TiO(SeO3) [P21/c, #14] by HSE06, on the structure from r2SCAN+rVV10, of the electrons alone, at long wavelengths => birefringence in HSE06 0.115, refractive index in HSE06 1.963
Ge2Te3 [R-3] by r2SCAN+rVV10 => bulk modulus 17 GPa
Cd3FeSe4 [Pmm2] by r2SCAN meta-GGA => volume 27.1 Å³/atom
RbTe2O6 [C2/m, #12] by HSE06 hybrid DFT => theoretical least direct gap 2.18 eV
AuBe2 [Fd-3m, #227] by r2SCAN meta-GGA => formation energy -0.12 eV/atom
HfTiO4 [C2/c] by Meep, on r2SCAN with the gap of HSE06 => efficiency of a flat lens's zone at 365 nm 79 %
Ba2Y2O5 [C2/m, #12] by r2SCAN meta-GGA => shear modulus 44 GPa, Young's modulus 116 GPa
CuMg5O6 [P4/mmm, #123] by r2SCAN+U => density 4.17 g/cm³, energy above competing phases 36 meV/atom, states at Fermi level 0.05 per eV per atom
Sc2TaB6 [P6/mmm, #191], spin-orbit: if heavy by Ziman's formula (on r2SCAN's electron-phonon coupling, with PBEsol's spin-orbit correction) => rise of the phonon-limited resistivity with temperature at 300 K in r2SCAN, with any correction for spin-orbit coupling 0.511 % per K
Na2MnGeF6 [R3] by r2SCAN+U (remark: the magnetic order is undecided) => magnetic moment 0.50 μB/atom
R-Nb2O5, temperature: 300 by Boltzmann equation in r2SCAN => mean lattice thermal conductivity at 300 K by the Boltzmann equation in r2SCAN 9.42 W/(m K), lattice thermal conductivity in r2SCAN at 300 K in the worst direction 7.06 W/(m K), ratio of the lattice thermal conductivity in r2SCAN at 300 K in the best direction to that in the worst 1.5, mean width of the phonons, as a share of their frequency, in r2SCAN at 300 K 2.6 %, share of the lattice thermal conductivity that is tunnelling between modes at 300 K by the Boltzmann equation in r2SCAN 4.00 % [experiment: Nb2O5 (amorphous): thermal conductivity = 1 W/(m K) (film, 298 K, before heating, picosecond thermoreflectance)]
Sc2Nb7Ni [P4/mmm, #123] by r2SCAN meta-GGA => theoretical band gap 0.00 eV
Y2GaSiI2 [P3m1, #156] by r2SCAN meta-GGA => formation energy -1.18 eV/atom
SrNiO2 [Cmcm, #63] by r2SCAN+U => density 5.36 g/cm³, energy above competing phases 128 meV/atom
LuScTe2 [R-3m] by r2SCAN meta-GGA => density 7.43 g/cm³, energy above competing phases 77 meV/atom, cohesive energy 4.47 eV/atom, states at Fermi level 0.68 per eV per atom
NbBi [P4/nmm] by r2SCAN meta-GGA => bulk modulus 49 GPa
CuBS [R3m, #160] by r2SCAN+D4 => theoretical least direct gap 0.64 eV
BTe [P63/mmc, #194] by HSE06+D3 => magnetic moment 0.00 μB/atom
AlRhO3 [R3c, #161] by DD-RSH-CAM with spin-orbit coupling => theoretical band gap 4.41 eV
LiCuAl7O14H5 [R3m, #160] by r2SCAN meta-GGA => density 3.62 g/cm³, energy above competing phases 25 meV/atom, cohesive energy 5.44 eV/atom
InHf4S7 [R-3m, #166] by r2SCAN meta-GGA => magnetic moment 0.00 μB/atom
BP [R3m, #160] by r2SCAN+rVV10 => density 2.98 g/cm³, energy above competing phases 7 meV/atom, cohesive energy 5.41 eV/atom [experiment: BP (cubic, F-43m): density = 2.9 g/cm³ (298 K); BP (zincblende, F-43m): cohesive energy = 5.2 eV per atom]
Tb5S7 [C2/m] by r2SCAN+rVV10 => formation energy -2.43 eV/atom
Sc7SiS5 [Cmcm], (130) surface by r2SCAN meta-GGA => surface energy 0.81 J/m2
Tb8P2S7 [P-31m, #162] by r2SCAN meta-GGA (remark: 4f moments left out) => magnetic moment 0.00 μB/atom
CaCdO2 [R-3m, #166] by r2SCAN meta-GGA => density 5.75 g/cm³, energy above competing phases 1 meV/atom, cohesive energy 4.46 eV/atom
K4Ca3LaMn8Sn4Sb4 [P4mm, #99] by r2SCAN meta-GGA => formation energy -0.54 eV/atom
rhombohedral LaGaO3 [R-3c, #167] by Boltzmann equation in r2SCAN => share of the lattice thermal conductivity that is tunnelling between modes at 300 K by the Boltzmann equation in r2SCAN 15.54 %, ratio of the best direction's lattice thermal conductivity to the worst's at 300 K by the Boltzmann equation in r2SCAN 1.29, lattice thermal conductivity in r2SCAN at 300 K in the worst direction 3.10 W/(m K), mean width of the phonons, as a share of their frequency, at 300 K by the Boltzmann equation in r2SCAN 3.73 %, mean lattice thermal conductivity at 300 K by the Boltzmann equation in r2SCAN 3.42 W/(m K)
SrOs3RhB4(10-1) surface [Pc, #7] by r2SCAN meta-GGA => surface energy 1.77 J/m2
CaTa3ON5(121) surface [Iba2, #45] by r2SCAN meta-GGA => surface energy 1.43 J/m2
Rh3Zn2Al [P4/mmm] by r2SCAN meta-GGA => magnetic moment 0.00 μB/atom
Cs7LiPb8 [Pa-3, #205] by r2SCAN+rVV10 => formation energy -0.39 eV/atom